DFT results

Within r²SCAN+rVV10, C₆H₅NH₂ on a clean GaP(110) slab (adsorbed without dissociation, 0.80/nm²) is found to have a shortest N_ads–Ga_surf bond distance of 2.12 angstrom, a largest change in d(C–N) from the free to the adsorbed molecule of 0.048 angstrom, a largest change in d(N–H) from the free to the adsorbed molecule of 0.021 angstrom and a maximum adsorption-induced C–C bond length change of -0.010 angstrom.